Simulation summary

- hexagonal Ta2PdAl3 (space group P63/mmc, hexagonal): HSE06 DOS within ~0.4 eV of E_F 0.290 states/eV per atom